We ran r²SCAN on Nd2TeS2 (#164) (remark: 4f moments left out) and found that its magnetic moment is 0.00 μB/atom.